Calculated properties

AlSb in P4_2/mnm, at 600 K
functional: r²SCAN+rVV10
intragrain lattice thermal conductivity along a for a grain size of 100 nm: 4.0 W/(m K)
grain-interior phonon thermal conductivity parallel to b at 100 nm grain size: 4.0 W/(m K)
phonon thermal conductivity in the c direction inside one 100 nm grain: 5.8 W/(m K)